Simulation summary

compound; symmetry; case; functional; result
Ir4Al3Sn3; P2/m; -; LDA; electronic density of states near the Fermi level (within about 0.4 eV) 0.317 states/eV per atom
Ru₁₂Zr₂Si₇; P-6; neutral native zirconium interstitial, 42-site supercell; SOGGA; electronic density of states near the Fermi level (within about 0.4 eV) 0.717 states/eV per atom
Fe15Co; Pm-3m; -; r2SCAN; "electronic density of states near the Fermi level (within about 0.4 eV) 0.706 states/eV per atom; degree of spin polarisation around EF -60.54 %; maximum local spin moment 2.806 Bohr magnetons"
PdPtGe; I-4m2; Co substituting for Pt, 25% Co; r2SCAN; electronic density of states near the Fermi level (within about 0.4 eV) 0.366 states/eV per atom
RuMoTaTi; F-43m; neutral ruthenium-on-titanium antisite defect, 32-site supercell; SG4; electronic density of states near the Fermi level (within about 0.4 eV) 0.616 states/eV per atom
IrRhPd; P-3m1; neutral Ir-on-Pd antisite, 54-atom cell; r2SCAN; electronic density of states near the Fermi level (within about 0.4 eV) 1.205 states/eV per atom
Cu₂Pt₃Ca; P6/mmm; neutral vacancy on the copper sublattice, 36-site supercell; r²SCAN+D3(BJ); electronic density of states near the Fermi level (within about 0.4 eV) 0.550 states/eV per atom
SnTiSc₂N; P4/mmm; iron incorporated on the tin sublattice, with 12.5% iron; PBEsol; "electronic density of states near the Fermi level (within about 0.4 eV) 0.752 states/eV per atom; degree of spin polarisation around EF 2.68 %; maximum local spin moment 1.985 Bohr magnetons"